formula, space group, case, functional, remark, formation enthalpy [eV]
YRuIn5, P4/mmm, "neutral Y interstitial, 28-atom cell, from the pure elements", DFT (r2SCAN), -, -0.22
Hg3ZnSe2Te2, Pm, "neutral Hg vacancy (site 1 of 3), 32-atom cell, from the pure elements", SevenNet-l3i5 (machine-learned potential), -, 0.52
SrAu4ZnIn, "I-4m2, no. 119", "neutral vacancy on the In sublattice (V_In), supercell size: 28 atoms, reference: pure elements", hybrid DFT (HSE06), doubtful: it includes the strain energy of another functional's geometry, 1.19
Ca2Cu4Zn3Al, "P-4m2, no. 115", "neutral antisite Cu on the Zn sublattice (Cu_Zn) (5-fold site), supercell size: 30 atoms, reference: pure elements", SevenNet-l3i5 (machine-learned potential), -, 0.37
Ti2Si3C5, "Imm2, no. 44", "neutral vacancy on the C sublattice (V_C) (next to 4 Si), supercell size: 50 atoms, reference: pure elements", PET-MAD-S 1.6 (machine-learned potential), -, 2.57
BaAg2F8, "I422, no. 97", "neutral O interstitial (O_i), supercell size: 33 atoms, reference: pure elements", hybrid DFT (HSE06), -, 1.89
Rh4Ni, "I4/mmm, no. 139", "neutral vacancy on the Ni sublattice (V_Ni), rhodium-rich, 25 atoms/cell", hybrid DFT (HSE06), doubtful: it includes the strain energy of another functional's geometry, 1.85
MgPt2In, "I4/mmm, no. 139", "neutral antisite Pt on the Mg sublattice (Pt_Mg), supercell size: 32 atoms, reference: pure elements", hybrid DFT (HSE06), doubtful: it includes the strain energy of another functional's geometry, 0.89
CaAgBi, "Cmc21, no. 36", "neutral vacancy on the Ca sublattice (V_Ca), supercell size: 24 atoms, reference: pure elements", r2SCAN+SOC, doubtful: it includes the strain energy of another functional's geometry, 2.42
Zn2SnSe4, "P-42m, no. 111", "neutral antisite Zn on the Sn sublattice (Zn_Sn), supercell size: 28 atoms, reference: pure elements", PET-OMAD-S (machine-learned potential), -, 1.18
LaGaSe2, "C2, no. 5", "neutral vacancy on the La sublattice (V_La), supercell size: 32 atoms, reference: pure elements", DFT (LDA), doubtful: it includes the strain energy of another functional's geometry, 5.81
KH3Cu2Se2O10, "C2/m, no. 12", "neutral vacancy on the Cu sublattice (V_Cu), supercell size: 36 atoms, reference: pure elements", OFR2, doubtful: it includes the strain energy of another functional's geometry, 2.79
Ta2Nb4CN5, "C2/m, no. 12", "neutral vacancy on the Nb sublattice (V_Nb) (next to 6 N), supercell size: 36 atoms, reference: pure elements", DFT (r2SCAN), -, 2.16
Lu2Ge2O7, C2/m, "neutral Ge vacancy, 33-atom cell, from the pure elements", DFT (r2SCAN), -, 12.08
TiCu7Al5, "C2, no. 5", "neutral vacancy on the Al sublattice (V_Al) (next to 6 Al, 7 Cu and 1 Ti), supercell size: 26 atoms, reference: pure elements", hybrid DFT (HSE06), doubtful: it includes the strain energy of another functional's geometry, 2.18
MgPd2Ga, "Fm-3m, no. 225", "neutral antisite Pd on the Mg sublattice (Pd_Mg), supercell size: 32 atoms, reference: pure elements", LAK, doubtful: it includes the strain energy of another functional's geometry, 0.68